First-principles data

C54 TiGe2 [Fddd], (001) surface, 8.7 Å film
functional: DFT (PBEsol)
γ_surf: 1.78 J/m²

LiIO3 [P63], (10-10) surface, 18.7 Å film
functional: WC
remark: doubtful: it includes the strain energy of another functional's geometry
γ_surf: 0.61 J/m²

RbLi4La [P6/mmm], (11-20)-oriented surface, 7.8 Å thick film
functional: PET-OMat-S (machine-learned potential)
γ_surf: 0.24 J/m²

MgZnO2 [Pmn2_1], (100)-oriented surface, 9.9 Å thick film
functional: PBE+D3(BJ)
remark: doubtful: it includes the strain energy of another functional's geometry
γ_surf: 1.56 J/m²

delafossite AgAlO2 [R-3m], (11-20)-oriented surface, 7.3 Å thick film
functional: PET-MAD-S 1.6 (machine-learned potential)
γ_surf: 1.41 J/m²

ZrTi4N5 [I4/m], (001) surface, 4.3 Å film
functional: DFT (PBEsol)
remark: doubtful: it includes the strain energy of another functional's geometry
γ_surf: 1.57 J/m²

bcc Mo, (001)-oriented surface, 4.7 Å thick film
functional: PET-OMAD-S (machine-learned potential)
γ_surf: 3.61 J/m²
experiment: Mo (Im-3m): mean surface energy = 1.96 J/m² (solid at melting point)

PbSn3O8 [Cmmm], (010)-oriented surface, 6.9 Å thick film
functional: revPBE+D3(BJ)
remark: doubtful: it includes the strain energy of another functional's geometry
γ_surf: 1.12 J/m²

Au2Cu2InSn [I4mm], (100) surface, 8.0 Å film
functional: DFT (PBE)
remark: doubtful: it includes the strain energy of another functional's geometry
γ_surf: 0.76 J/m²

MgCd2HgSe4 [Cm], (010) surface, 10.7 Å film
functional: DFT (PBEsol)
γ_surf: 0.34 J/m²

InAlN2 [Pmn2_1], (100)-oriented surface, 9.9 Å thick film
functional: WC
remark: doubtful: it includes the strain energy of another functional's geometry
γ_surf: 1.60 J/m²

L12 MnNi3, (111)-oriented surface, 8.2 Å thick film
functional: PET-OMat-S (machine-learned potential)
γ_surf: 2.06 J/m²

orthorhombic TiNiSi [Pnma], (001)-oriented surface, 7.0 Å thick film
functional: PET-OMat-S (machine-learned potential)
γ_surf: 2.39 J/m²

LaLuO3 [P3m1], (11-20)-oriented surface, 7.5 Å thick film
functional: SevenNet-l3i5 (machine-learned potential)
γ_surf: 0.88 J/m²

Ta2O5 [Pmmn], (100)-oriented surface, 5.8 Å thick film
functional: PET-OMAD-S+D3(BJ) (machine-learned potential)
remark: doubtful
γ_surf: 1.02 J/m²

LiAg2Ga [Fm-3m], (110) surface, 8.8 Å film
functional: DFT (PBE)
remark: doubtful: it includes the strain energy of another functional's geometry
γ_surf: 0.85 J/m²

TiTaRu2 [P4/mmm], (110)-oriented surface, 8.7 Å thick film
functional: rev-vdW-DF2
remark: doubtful: it includes the strain energy of another functional's geometry
γ_surf: 2.56 J/m²

Cd2PI [R3m], (11-20)-oriented surface, 6.5 Å thick film
functional: r2SCAN meta-GGA
remark: doubtful: it includes the strain energy of another functional's geometry
γ_surf: 0.29 J/m²

CaBe2As2 [P-3m1], (11-20)-oriented surface, 5.8 Å thick film
functional: DFT (PBEsol)
γ_surf: 0.82 J/m²

In2Al3P2As3 [R3m], (11-20)-oriented surface, 8.1 Å thick film
functional: PET-OMAD-S (machine-learned potential)
γ_surf: 0.69 J/m²

PbSiGe2 [Cm], (010)-oriented surface, 10.5 Å thick film
functional: DFT-LDA
remark: doubtful: it includes the strain energy of another functional's geometry
γ_surf: 0.93 J/m²

SnSe2 [Fd-3m], (001)-oriented surface, 5.5 Å thick film
functional: r2SCAN meta-GGA
remark: doubtful: it includes the strain energy of another functional's geometry
γ_surf: 0.29 J/m²

TiPtSi [F-43m], (110)-oriented surface, 10.4 Å thick film
functional: PET-OMAD-S (machine-learned potential)
γ_surf: 2.19 J/m²

CsC8 [P6/mmm], (10-10) surface, 4.3 Å film
functional: DFT (PBEsol)
γ_surf: 2.13 J/m²